Computed values

According to r2SCAN, zinc-blende AlAs in F-43m has a density of 3.70 g/cc and a decomposition energy ΔEd (compound minus competing phases) of -631 meV per atom. Measurements on it find a density of 3.76 g/cm³ (zincblende).